## C6H5Ag2ClO5S [P21/c]
r2SCAN+rVV10 results
Bader partial charge averaged over Ag sites: 0.69 e
Bader partial charge averaged over H sites: 0.32 e
Bader partial charge averaged over C sites: 0.08 e
Bader partial charge averaged over O sites: -1.32 e
Bader partial charge averaged over S sites: 3.37 e
Bader partial charge averaged over Cl sites: -0.23 e

## nickel orthophosphate [P-1]
r2SCAN+U results
Bader partial charge averaged over Ni sites: 1.41 e
Bader partial charge averaged over P sites: 3.87 e
Bader partial charge averaged over O sites: -1.50 e

## Ga4Cu3NiCa2 [P-4m2]
r²SCAN results
Bader partial charge averaged over Ca sites: 1.41 e
Bader partial charge averaged over Ni sites: -0.49 e
Bader partial charge averaged over Cu sites: -0.55 e
Bader partial charge averaged over Ga sites: -0.17 e

## Pt3Mg4Sr2 [P-62m]
r²SCAN results
Bader partial charge averaged over Sr sites: 1.35 e
Bader partial charge averaged over Mg sites: 1.45 e
Bader partial charge averaged over Pt sites: -2.84 e

## TaAgO2F2 [P21/m]
r²SCAN results
Bader partial charge averaged over Ag sites: 0.77 e
Bader partial charge averaged over Ta sites: 3.05 e
Bader partial charge averaged over O sites: -1.19 e
Bader partial charge averaged over F sites: -0.72 e

## In5TlSe8 [C2/m]
r2SCAN+rVV10 results
Bader partial charge averaged over Tl sites: 0.65 e
Bader partial charge averaged over In sites: 1.20 e
Bader partial charge averaged over Se sites: -0.83 e

## CoUP2 [P4/nmm]
r²SCAN results
Bader partial charge averaged over U sites: 1.58 e
Bader partial charge averaged over Co sites: 0.04 e
Bader partial charge averaged over P sites: -0.81 e

## pyrochlore bismuth pyrotitanate
r²SCAN results
Bader partial charge averaged over Bi sites: 2.03 e
Bader partial charge averaged over Ti sites: 2.38 e
Bader partial charge averaged over O sites: -1.26 e